Calculated properties

| formula | symmetry | functional | remark | result |
|---|---|---|---|---|
| Ta2TiCo9 | P-3m1 | SevenNet-l3i5 (machine-learned potential) | without LO-TO splitting | highest Γ-point phonon frequency 274 1/cm |
| SbMnO3 | P6_3/mmc | LDA | - | total magnetic moment per atom 0.8 μB per atom |